Simulation summary

crystal & symmetry & system & experiment & theory & remark & computed band gap [eV] \\
\hline
CoSi & - & (001) film, t ≈ 9 Å, outermost Co atoms replaced with Pd & - & DFT (LDA) & - & 0.00 \\
ordered Mg0.5Cd0.5Se & R3m, rhombohedral & (11-20) slab, t_film = 4.3 Å & - & WC & - & 2.45 \\
Al2Si2O7 & - & (001) film, ~9 Å thick, indexed on the ordered crystal's axes, outermost Al replaced by Sc & - & hybrid DFT (HSE06) & - & 3.20 \\
La2CoNi & R3m & (11-20) surface, 4.0 Å film & - & DFT-PBEsol & - & 0.00 \\
CuPt-ordered InGaAs2 & R3m & - & Ga0.5In0.5As (alloy): band gap = 0.8 eV (polycrystal, 100 K, direct, n = 5e16 to 2.5e18 cm-3, photoconductivity) & HSE03 & - & 0.34 \\
ThGeO4 & I41/a & (001) surface, 5.7 Å film & - & DFT (r2SCAN) & - & 4.42 \\
Sc2Se3 & Pnma & (010) surface, 3.8 Å film & bulk Sc2Se3 (Fddd): band gap = 2.13 eV & DFT-PBE & - & 2.12 \\
TiGeO4 & Cmmm, orthorhombic & - & - & r2SCAN+D3(BJ)-ATM & - & 1.71 \\
ordered Mg0.5Cd0.5Te & R3m, rhombohedral & (11-20) slab, t_film = 9.2 Å & - & hybrid DFT (HSE06) & - & 2.75 \\
zinc-blende Si0.5Sn0.5 & - & (110) slab, d_slab = 4.3 Å, hydrogen termination & - & HSE06@PBE & - & 2.57 \\
ordered Ge0.5Si0.5O2 & Cmmm, orthorhombic & (010) slab, t_film = 12.3 Å & - & HSE06@PBE & - & 4.05 \\
CsKO & F-43m & - & - & DFT (r2SCAN) & - & 2.43 \\
SnSiGe2O8 & P-1, triclinic & - & - & HSE06@PBE & - & 3.67 \\
SnC & Pnnm & - & - & DFT-PBEsol & - & 0.00 \\
Al2O3 & R-3 & (11-20) surface, 4.8 Å film & bulk Al2O3 (phase not stated): band gap = 8.8 eV & HSE06@PBE & - & 5.23 \\
BiBr3 & - & sheet & - & HSEsol & - & 3.79 \\
FeTeS & Pmn21 & - & - & hybrid DFT (HSE06) & - & 1.36 \\
rutile MnF2 & P4_2/mnm, tetragonal & (001) slab, t_film = 8.3 Å & bulk MnF2 (rutile, P42/mnm): band gap = 9.0 eV & DFT-PBEsol & not the ground state; doubtful & 1.45 \\
Sc2GaInO6 & Cm, monoclinic & - & - & AM05 & - & 2.57 \\
PtSnSe4 & P2/c, monoclinic & sheet, layer number N = 1 & - & DFT-PBE & - & 1.43 \\
MgH2MoO5 & P-1, triclinic & - & - & RPBE & - & 4.02 \\
Al6PSb4As & Pm & - & - & DFT (r2SCAN) & - & 0.91 \\
AlBN2 & P3m1, trigonal & - & - & DFT (LDA) & - & 4.15 \\
ordered HgS0.5Se0.5 & P6_3mc, hexagonal & (10-10) slab, t_film = 11.3 Å & - & DFT (LDA) & - & 0.38 \\